Within PBEsol, MoP (P-6m2) (at 8 GPa) is found to have an ab-plane ρ × λ of 12.20 10⁻¹⁶ Ω m² and a ρ0λ along c of 8.803 10⁻¹⁶ Ω m².
Within r²SCAN, B2 MgAg (Pm-3m) (+1.5% biaxial strain in the (001) plane) is found to have an ab-plane ρ × λ of 9.184 10⁻¹⁶ Ω m², a ρ0λ along c of 9.297 10⁻¹⁶ Ω m² and an E_strain of 1.110 meV per atom.